Calculated properties

Formula; System; Functional; Result
perfect crystal of fcc Cu; stretched perpendicular to the (113) plane at 0 K, zero lateral and shear strain, smallest unit cell, which cannot slip, positive values tensile; RPBE; "tensile stress at 18% strain 16.2 GPa; tensile stress at 21% strain 16.9 GPa; tensile stress at 24% strain 17.3 GPa; tensile stress at 27% strain 17.5 GPa; tensile stress at 28.5% strain 17.5 GPa; tensile stress at 29.25% strain 17.5 GPa"
interstitially segregated O at the Σ3 (111)[1-10] STGB in bcc Mo; one O per 0.17 nm² of grain boundary, 0 K tensile test along the boundary normal without Poisson contraction, 30-site bicrystal, smallest width 4.5 Å, boundary separation 14 Å, strain referenced to the pristine bicrystal length, tensile positive; r2SCAN meta-GGA; tensile stress at 12% strain 13.5 GPa